Computed values

[PBEsol on r2SCAN geometries] Mo1 Si2 (I4/mmm, no. 139), Re_Si, rich limits set by the pure elements or spontaneous vacancies, ignoring other compounds (remark: not checked against measurements; may not be converged with the cell's size): Re impurity formation energy in the Mo-rich limit, referenced to bulk Re = 3.37 eV, Re impurity formation energy in the Si-rich limit, referenced to bulk Re = 4.28 eV